Sb$_{2}$Se$_{3}$S in Cm, #8 by MS1 (remark: doubtful: it includes the strain energy of another functional's geometry) -> mixing energy relative to SbSe$_{2}$ and SbS$_{2}$ in the C2/m structure -4.181 meV/atom